Computed values

Ca2CuO3 (Immm), +1.2% shear strain between [001] and [100] | r2SCAN | mean nearest-neighbor separation: 2.053 angstrom | distance from oxygen to the closest atom in its first coordination shell: 1.896 angstrom | maximum distance from O to its first-shell neighbors: 1.943 angstrom
Ruddlesden-Popper MoO4Sr2, +2.4% strain along the [100] axis, no transverse cell relaxation | PBEsol | mean nearest-neighbor separation: 2.129 angstrom | distance from molybdenum to the closest atom in its first coordination shell: 1.939 angstrom | maximum distance from Mo to its first-shell neighbors: 2.095 angstrom
NbO4V (I41md), -4.5% strain along the [001] axis, no transverse cell relaxation | PBEsol | mean nearest-neighbor separation: 1.931 angstrom | distance from vanadium to the closest atom in its first coordination shell: 1.921 angstrom | maximum distance from V to its first-shell neighbors: 1.942 angstrom
hexagonal molybdenum phosphide, +3.6% biaxial strain parallel to (0001), zero out-of-plane strain | PBE | mean nearest-neighbor separation: 2.511 angstrom | distance from phosphorus to the closest atom in its first coordination shell: 2.511 angstrom | maximum distance from P to its first-shell neighbors: 2.511 angstrom
cubic calcium zirconate, constrained to the SrZrO3 lattice | r2SCAN | mean nearest-neighbor separation: 2.247 angstrom | mean distance between the calcium site and the 12 closest atoms: 2.935 angstrom
RbI (rubidium iodide), atomically thin sheet | PBEsol | mean nearest-neighbor separation: 3.602 angstrom | vertical height h between the lowest and highest atoms: 3.722 angstrom | a-axis lattice constant: 5.092 angstrom | mean distance between the rubidium site and the 5 closest atoms: 3.605 angstrom
GaAl3N4 (Pm), +2.25% biaxial strain in the (001) plane, other dimensions held | PBEsol | mean nearest-neighbor separation: 1.920 angstrom | distance from gallium to the closest atom in its first coordination shell: 1.962 angstrom | maximum distance from Ga to its first-shell neighbors: 1.993 angstrom
N2ScY (P3m1), constrained to the ScInN2 lattice | PBEsol | mean nearest-neighbor separation: 2.081 angstrom | mean distance between the yttrium site and the 4 closest atoms: 2.177 angstrom